First-principles data

B4 Co4 Fe3 Ni1 (Cm, monoclinic), substitutional Mn impurity at the Fe site (next to 4 B, 5 Co, 3 Fe and 3 Ni), 1 in 9 by MACE-MPA-0 (machine-learned potential) → energy of substitution -0.1 eV
beta1-trinickel silicide, substitutional Rh impurity at the Si site, 1 in 8 by HSE (remark: doubtful: it includes the strain energy of another functional's geometry) → energy of substitution 3.3 eV
monoclinic yttrium niobate, substitutional Ni impurity at the Nb site, 1 in 4 by GGA-PBEsol → energy of substitution 10.1 eV
Sr2AlNbO6 (Fm-3m), Rb substituting for Sr, 1 in 8 by r²SCAN → energy of substitution 5.3 eV
As1 Ga2 In1 P2 (Pmm2, orthorhombic), substitutional Si impurity at the As site (next to 4 Ga), 1 in 4 by HSE (remark: doubtful: it includes the strain energy of another functional's geometry) → energy of substitution 2.0 eV
Nb1 Si8 W3 (P4/mmm, tetragonal), substitutional Sb impurity at the Si site (site 4 of 4), 1 in 32 by r²SCAN → energy of substitution 1.7 eV
Zr5Ga4 (P63/mcm), Hf substituting for Zr (14-fold site), 1 in 20 by r²SCAN → energy of substitution 0.2 eV
D019 WIr3 (P63/mmc), Fe substituting for Ir, 1 in 18 by MS1 (remark: doubtful: it includes the strain energy of another functional's geometry) → energy of substitution 0.2 eV
D024 TiPt3, substitutional La impurity at the Ti site (site 2 of 2), 1 in 8 by GGA-PBEsol → energy of substitution 1.0 eV
Mo1 S1 Te3 W1 (P3m1, trigonal), substitutional Sb impurity at the S site (next to 3 Mo), 1 in 6 by optB88-vdW (remark: doubtful: it includes the strain energy of another functional's geometry) → energy of substitution 1.8 eV
Mn5Si3-type Zr5Si3 (P63/mcm), Mo substituting for Zr (8-fold site), 1 in 20 by MS-PBEl (remark: doubtful: it includes the strain energy of another functional's geometry) → energy of substitution 0.5 eV
Pb3 Th5 (P63/mcm, hexagonal), substitutional Mg impurity at the Pb site, 1 in 12 by SevenNet-0 (machine-learned potential) → energy of substitution 0.9 eV
H2 Hf1 Te1 (R3m, rhombohedral), substitutional I impurity at the Te site, 1 in 16 by GGA-PBEsol (remark: doubtful) → energy of substitution 0.6 eV
Cu5 Sc1 Sn2 (P4/mmm, tetragonal), substitutional Nb impurity at the Sc site, 1 in 4 by r²SCAN → energy of substitution 1.3 eV
platinum ditelluride (PtTe2), substitutional Sn impurity at the Pt site in a sheet, 1 in 12 by r²SCAN → energy of substitution 0.7 eV
tantalum disulfide (TaS2) (R-3m, rhombohedral), substitutional W impurity at the Ta site, 1 in 8 by r2SCAN+D3(BJ) → energy of substitution 1.9 eV